transition-state theory on optB88-vdW//r2SCAN+rVV10 gives the reaction Ru(CO)3(tmm·H)* + H2 → RuH(CO)3(tmm·H)* + H* (with that H on an atom that held the fragment) on amorphous MoO3 with 4.1 OH per nm² (a model of molybdenum's native oxide), carrying the product of O-H* + Ru(tmm)(CO)3 → O-Ru(CO)3(tmm·H)* (1.46 nm² cell, gas at 10 Pa) (remark: not checked against measurements; a lower path may exist; one patch of a glass that a learned potential made; the path was followed in a higher electronic state; the product can fall back, so it assumes a further step that takes 1 s; with estimated vibrations) a log10 of net reaction events per site per second at 150 °C, disregarding competing reactions of -22.1, a log10 of net reaction events per site per second at 250 °C, disregarding competing reactions of -20.1, a log10 of net reaction events per site per second at 350 °C, disregarding competing reactions of -18.7 and a log10 of net reaction events per site per second at 450 °C, disregarding competing reactions of -17.7.
ωB97M-V//r2SCAN+rVV10 predicts that the reaction C2F3O2* + H2O → CF3COOH + OH* at a full inhibitor layer of CF3COOH (bound by CF3COOH + OH* → C2O2F3* + H2O; 3.4 per nm²) on amorphous SiO2 with 4.1 OH per nm² (1.45 nm² cell) (remark: r2SCAN+rVV10 missed its lab check on layers' densities and losses; one patch of a glass that a learned potential made; the slab has a lower form) has an energy of the adsorbed products relative to the separated reactants of -0.38 eV, a net reaction energy with reactants and products at infinite separation of 0.43 eV, a ΔE, separated reactants → separated products, annealed surface of 0.06 eV and an E_des of the gaseous product of 0.81 eV.
transition-state theory on optB88-vdW//r2SCAN+rVV10 gives tricarbonyl(cycloheptatriene)molybdenum adsorbed on non-crystalline HfO2 with 6.7 surface OH groups per square nanometer (1.19 nm² cell, gas at 10 Pa) (remark: not checked against measurements; one patch of a glass that a learned potential made) a log10 θ_eq of the intact molecule at 250 °C, neglecting reactions of -2.8.
RPBE//r2SCAN+rVV10 predicts that the reaction MeSO3H → CH3O3S* + H* (by C-H scission; MeSO3H = methanesulfonic acid) on Ru (0001), bare (1.01 nm² cell) (remark: r2SCAN+rVV10 missed its lab check on barriers; a lower, reacted state exists) has a surface reaction barrier starting from the adsorbed state of 0.87 eV.
HSE06-D3(BJ)//r2SCAN+rVV10 with a ωB97M-V cluster correction gives the reaction Si-H* + RuCp2 → Si-Ru(C5H5)* + CpH (with further changes of bonds; RuCp2 = bis(cyclopentadienyl)ruthenium) on Si(100)-(2×1), with one OH and one H on each dimer, and every OH on the same side of the row (1.18 nm² cell) (remark: not checked against measurements; the gaseous product is hardly bound there) an energy of the adsorbed products relative to the separated reactants of 1.70 eV.
transition-state theory on optB88-vdW//r2SCAN+rVV10 predicts that the reaction [C8H17O3P]H* + Hf(NMe2)4 → [C8H17O3P]Hf(NMe2)3* + HNMe2 (Hf(NMe2)4 = tetrakis(dimethylamido)hafnium) at a full inhibitor layer of octylphosphonic acid (bound by OctPO3H2 → PC8H18O3* + ½ H2; 5.4 per nm²) on Cu (111), bare (1.48 nm² cell, gas at 10 Pa) (remark: not checked against measurements; from a constrained structure, not a true saddle; with estimated vibrations) has a log10 of the rate constant from the adsorbed state in s⁻¹ at 250 °C of -83.8.
transition-state theory on rev-vdW-DF2//r2SCAN+rVV10 gives the reaction O-H* + MoO2Cl2 → O-MoO2Cl* + HCl at a full inhibitor layer of butylphosphonic acid (bound by BuPO3H2 → PC4H10O3* + H*; 2.8 per nm²) on wurtzite CoO(0001) with 5.7 bridging OH per nm² (a model of cobalt's native oxide) (1.40 nm² cell, gas at 10 Pa) (remark: not checked against measurements; an unconfirmed saddle; its electronic state is in doubt; other bonds change too; this method nearly closes the oxide's gap; with estimated vibrations) a log10 of net reaction events per site per second at 250 °C, disregarding competing reactions of -0.3, a log10 of net reaction events per site per second at 400 °C, disregarding competing reactions of -0.6 and a log10 of net reaction events per site per second at 550 °C, disregarding competing reactions of -0.8.
transition-state theory on optB88-vdW//r2SCAN+rVV10 gives the reaction Al(iBu)3 → Al(iBu)2* + iBu* (Al(iBu)3 = triisobutylaluminium) at a full inhibitor layer of butanethiol (bound by BuSH → C4H9S* + ½ H2; 5.9 per nm²) on Mo (110), bare (1.54 nm² cell, gas at 10 Pa) (remark: not checked against measurements; a surface atom is drawn up, over an unknown barrier; from a constrained structure, not a true saddle; its electronic state is in doubt; the inhibitors move aside, over an unknown barrier; with estimated vibrations) a log10 of the rate constant from the adsorbed state in s⁻¹ at 250 °C of -68.4.
HSE06-D3(BJ)//r2SCAN+rVV10 gives the reaction C2H3O2* + H2 → AcOH + H* at a full inhibitor layer of acetic acid (bound by AcOH + OH* → C2H3O2* + H2O; 3.4 per nm²) on model native oxide of W: a-WO3, 4.1 OH nm⁻² (1.46 nm² cell) (remark: r2SCAN+rVV10 missed its lab check on layers' densities and losses; one patch of a glass that a learned potential made; other bonds change too; the reference surface relaxed to a lower form) a net reaction energy with reactants and products at infinite separation of 0.57 eV.
transition-state theory on r2SCAN+rVV10 predicts that the reaction O-H* + MoO2(acac)2 → O-MoO2(acac)* + Hacac (MoO2(acac)2 = bis(acetylacetonato)dioxomolybdenum) at a full inhibitor layer of acetylacetone (enol) (bound by Hacac + OH* → C5H7O2* + H2O; 3.6 per nm²) on amorphous Al2O3 with 7.2 OH per nm² (1.11 nm² cell, gas at 10 Pa) (remark: not checked against measurements; crowded by its periodic images; one patch of a glass that a learned potential made; the slab has a lower form; with estimated vibrations) has a log10 of net reaction events per site per second at 150 °C, disregarding competing reactions of -24.8, a log10 of net reaction events per site per second at 250 °C, disregarding competing reactions of -20.9 and a log10 of net reaction events per site per second at 350 °C, disregarding competing reactions of -18.3.
r2SCAN+rVV10 predicts that the reaction MoOCl3* + H2 → MoHOCl2* + HCl on TiN(111) with a full layer of O in the places of the next N, and H on one O in three, carrying the product of O-H* + MoOCl4 → O-MoOCl3* + HCl (0.93 nm² cell) (remark: not checked against measurements; the precursor's own reaction is doubtful; the reference surface relaxed to a lower form) has a ΔE‡ relative to the separated reactants of 0.94 eV, an energy of the adsorbed products relative to the separated reactants of 0.42 eV, a net reaction energy with reactants and products at infinite separation of 0.90 eV and an E_des of the gaseous product of 0.49 eV.
transition-state theory on rev-vdW-DF2//r2SCAN+rVV10 gives tricarbonyl(trimethylenemethane)ruthenium adsorbed on a full inhibitor layer of octylphosphonic acid (bound by OctPO3H2 + NH2* → PC8H18O3* + NH3; 4.3 per nm²), less one molecule per cell, on amorphous Si3N4 with 4.3 NH2 and 4.3 NH per nm² (1.16 nm² cell, gas at 10 Pa) (remark: not checked against measurements; energies may be too low, as the slab itself rearranged; one patch of a glass that a learned potential made; the reference layer relaxed to a lower form; the slab has a lower form; with estimated vibrations) a log10 θ_eq of the intact molecule at 250 °C, neglecting reactions of -8.4.